O vacancy with 2 added H atoms near the amorphous Al2O3/bixbyite In2O3(001) interface, 5.2 Å into the amorphous Al2O3 from interface 1; r2SCAN (remark: one site in one model; shallow levels aren't counted; the passivant doesn't stay bonded at the defect; includes a wider rearrangement of the stack); stable defect charge at EF = 0, with EF measured from the VBM of bixbyite In2O3 4 e; most stable charge state for EF at the bixbyite In2O3 CBM 2 e